Calculated properties

Q: What does r2SCAN give for Ca2Rh5GeSi2 (P4/mbm)?
A: The Vzz at the Ca nucleus is -2.83 ×10²¹ V/m², the η of the EFG at Ca is 0.57, the modulus of the calcium nuclear quadrupole coupling e²Qq/h is 2.79 MHz, the Ca NQR frequency ν_NQR (highest line) is 0.577 MHz, the Vzz at the Ge nucleus is 6.37 ×10²¹ V/m² and the η of the EFG at Ge is 0.00.

Task: estimate the r2SCAN+rVV10 result for Ag3SbTe3 (R-3).
Answer: Vzz at the Ag nucleus -4.81 ×10²¹ V/m², η of the EFG at Ag 0.84, Vzz at the Sb nucleus 0.52 ×10²¹ V/m², η of the EFG at Sb 0.00, modulus of the antimony nuclear quadrupole coupling e²Qq/h 6.88 MHz and Sb NQR frequency ν_NQR (highest line) 2.06 MHz